When Cd₂PI (I-42d) is calculated with r²SCAN+rVV10, the total magnetic moment per atom is 0.00 Bohr magnetons per atom.

We ran r²SCAN+rVV10 on Rb₄N₉I (I4/mmm) and found that its total magnetic moment per atom is 0.00 Bohr magnetons per atom.

When Zn₄N₂Te (I-4) is calculated with r2SCAN, the total magnetic moment per atom is 0.00 Bohr magnetons per atom.

When GaLiGeSe₄ (I-4) is calculated with r2SCAN, the total magnetic moment per atom is 0.00 Bohr magnetons per atom.

When KAsO2 (Pbcm) is calculated with r2SCAN, the total magnetic moment per atom is 0.00 Bohr magnetons per atom.

We ran r2SCAN on Ga₃Mo (I4/mmm) and found that its total magnetic moment per atom is 0.00 Bohr magnetons per atom.

We ran r2SCAN on InPd₂Mg₂ (P4/mbm) and found that its total magnetic moment per atom is 0.00 Bohr magnetons per atom.

When NiLa₂O₄ (Immm) is calculated with r²SCAN+U, the total magnetic moment per atom is 0.00 Bohr magnetons per atom.